Formula; Space group; Functional; Remark; Highest zone-center phonon [cm-1]
B2 ScAu; -; DFT-PBEsol; without LO-TO splitting; 150
NiAgCu2; P4/mmm; DFT-PBEsol; without LO-TO splitting; 247